Calculated properties

At the r2SCAN level, Ba2F2ClBr in P4mm (remark: without LO-TO splitting) shows a highest-frequency Γ mode without LO–TO splitting of 275 1/cm.
At the PBEsol level, orthorhombic Mn1 Mo2 Pt4 V1 in Cmmm (remark: without LO-TO splitting) shows a highest-frequency Γ mode without LO–TO splitting of 251 1/cm.
According to r2SCAN, tetragonal Ca1 Cr1 Mn1 P2 in I4̄m2 ((100)-plane biaxial strain: +3%) (remark: doubtful; without LO-TO splitting) has a highest-frequency Γ mode without LO–TO splitting of 375 1/cm.
At the LDA level, wurtzite MgTe (uniaxial [112̄0] strain of -3%, laterally clamped) (remark: without LO-TO splitting) shows a highest-frequency Γ mode without LO–TO splitting of 281 1/cm.